{"formula": "As4 Cu1 Zr2", "sg": "P-4m2", "xc": "r2SCAN meta-GGA", "colour CIELAB (L*)": 78, "colour CIELAB (a*)": 0.00, "colour CIELAB (b*)": 5, "colour CIELAB (C*)": 5}
{"formula": "Au1 Ca1 Pd1 Sr1", "sg": "Amm2", "xc": "r2SCAN meta-GGA", "colour CIELAB (L*)": 78, "colour CIELAB (a*)": 2, "colour CIELAB (b*)": 6, "colour CIELAB (C*)": 6}
{"formula": "Sn1 Y6 Zn5", "sg": "Cmmm", "xc": "r2SCAN meta-GGA", "colour CIELAB (L*)": 78, "colour CIELAB (a*)": 0.00, "colour CIELAB (b*)": 1, "colour CIELAB (C*)": 1}
{"formula": "Ba1 Cu2 Ga2", "sg": "I4/mmm", "xc": "r2SCAN meta-GGA", "colour CIELAB (L*)": 81, "colour CIELAB (a*)": 2, "colour CIELAB (b*)": 5, "colour CIELAB (C*)": 5}
{"formula": "Zr4CuGe", "sg": "I422", "xc": "r2SCAN meta-GGA", "colour CIELAB (L*)": 77, "colour CIELAB (a*)": 2, "colour CIELAB (b*)": 2, "colour CIELAB (C*)": 3}
{"formula": "silver indium diselenide", "sg": "R-3m", "xc": "r2SCAN meta-GGA", "colour CIELAB (L*)": 67, "colour CIELAB (a*)": 1, "colour CIELAB (b*)": -10, "colour CIELAB (C*)": 10}
{"formula": "Al1 C1 Sc1 Ti2", "sg": "P4/mmm", "xc": "r2SCAN meta-GGA", "colour CIELAB (L*)": 77, "colour CIELAB (a*)": -1, "colour CIELAB (b*)": -2, "colour CIELAB (C*)": 3}
{"formula": "Ga3 Mg2 Rh4", "sg": "C2/m", "xc": "r2SCAN meta-GGA", "colour CIELAB (L*)": 77, "colour CIELAB (a*)": -1, "colour CIELAB (b*)": 3, "colour CIELAB (C*)": 3}